First-principles data

Calculations on Ba2ZrSnO6 (Fm-3m, no. 225) with HSE06 (remark: without LO-TO splitting) yield a highest-frequency Γ mode without LO–TO splitting of 790 1/cm.
Calculations on VNb2Mn3 (P4/mmm) with MS-PBEl yield a near-Fermi-level density of states (DOS, window half-width ≈ 0.2 eV) of 0.336 states/eV per atom.
Calculations on Ti2Pd (P4/nmm) with r2SCAN+D3(BJ)-ATM+SOC yield a ΔE_f of -0.32 eV atom⁻¹.
With r2SCAN, we obtain for LaCo3Al2 (P6/mmm, no. 191) a net magnetic moment μ of 0.56 Bohr magnetons per atom.
With DD-r2SCANH, we obtain for Rb2Na2HgAs2 (R-3m, no. 166) (on the lattice of K2Na2HgAs2) a theoretical bandgap of 2.01 eV.
With MACE-MPA-0+D3(BJ) (machine-learned potential), we obtain for Cu2CdSiTe2S2 (Fmm2, no. 42) a ΔE_f of -0.31 eV atom⁻¹.
Calculations on NbAs (I41md, no. 109) (+2.4% biaxial strain in the (100) plane) with PBEsol+DMFT yield a max. long-lived d moment (PM state) of 0.046 Bohr magnetons, a max. d-shell μ_inst of 1.737 Bohr magnetons and a mass enhancement m*/m of 1.101.
Calculations on AgSc3As2Se2 (P-4m2, no. 115) (on the lattice of AgAl3As2Se2) with HSE06 yield a theoretical minimum direct energy gap of 1.648 eV.
Calculations on AgAlSiTe3Se (P1, no. 1) with r2SCAN yield a ΔE_f of -0.37 eV atom⁻¹.
Calculations on SnZrSe3Te (P3m1, no. 156) with HSE06 (remark: doubtful: it includes the strain energy of another functional's geometry) yield a ΔE_f of -0.84 eV atom⁻¹.
Calculations on Y2S2Te (P-3m1) with PBEsol yield a m_e* of 0.60 mₑ.
With optB88-vdW, we obtain for Lu2Mg (P63/mmc, no. 194) (remark: doubtful: it includes the strain energy of another functional's geometry) a ΔE_f of 0.05 eV atom⁻¹.